First-principles data

Q: What does DFT (r2SCAN) give for Cr5B3 (space group I4/mcm)?
A: The unscreened plasma energy of free electrons is 4.58 eV, the sunlight absorbed by an opaque piece is 37 %, the daylight through a 10 nm film is 22 % and the mean interband ε2 from 800 to 2500 nm is 47.

Task: estimate the DFT (r2SCAN) result for Au4Ca4Sr3 (space group Immm).
Answer: unscreened plasma energy of free electrons 3.23 eV, least unscreened plasma energy over polarisations 3.09 eV, lowest plasmon 3.64 eV, width of clear window above plasmon 0.00 eV, plasmonic quality −ε1/ε2 at 633 nm 1.1 and sunlight absorbed by an opaque piece 35 %

Task: estimate the DFT (r2SCAN) result for GaZnLa (space group P63/mmc).
Answer: unscreened plasma energy of free electrons 2.83 eV, least unscreened plasma energy over polarisations 2.01 eV, lowest plasmon 12.56 eV, sunlight absorbed by an opaque piece 47 %, daylight through a 10 nm film 31 % and width of hyperbolic range 0.00 eV

Task: estimate the DFT (r2SCAN) result for Ru2EuP2 (space group I4/mmm).
Answer: unscreened plasma energy of free electrons 3.65 eV, least unscreened plasma energy over polarisations 3.57 eV, lowest plasmon 18.60 eV, sunlight absorbed by an opaque piece 51 %, daylight through a 10 nm film 33 % and width of hyperbolic range 0.00 eV